Simulation summary

We ran r2SCAN on an O vacancy holding one H in amorphous InGaZnO4 of low density (5.53 g/cm³) (charge 0, with H bonded to Ga at 1.66 Å, Zn at 1.75 Å, and 2.65 Å from the nearest O) (remark: a learned potential made the glass) and found that its Bader atomic charge of H is -0.47 e.

We ran r2SCAN on H_i at the I2 fault lying in the (0001) plane in InN (P6₃mc, #186) (defect charge of +1) and found that its hydrogen Bader net charge at the most energetically favourable site within the fault is 0.23 e, its d_min(H–X) at the minimum-energy site in the fault, X = any neighbouring atom is 1.017 Å, its hydrogen Bader net charge away from the fault (bulk-like site) is 0.23 e and its shortest interatomic distance to H at a site far from the fault is 1.017 Å.

When interstitial H in RuO2 (P42/mnm) (most stable site, H next to 1 O) is calculated with r2SCAN (remark: run without spin, though r2SCAN would give the crystal moments), the q_Bader(H) is 0.65 e and the H Bader volume is 1.3 Å³.

We ran r2SCAN on hydrogen-occupied oxygen vacancy (one H) in a-In-Ga-Zn-O, metal atomic ratio In:Ga:Zn = 2:1:2 (charge 0, with H bonded to Zn at 1.64 Å, Ga at 1.66 Å, In at 2.23 Å, and 2.33 Å from the nearest O) (remark: a learned potential made the glass) and found that its Bader atomic charge of H is -0.48 e.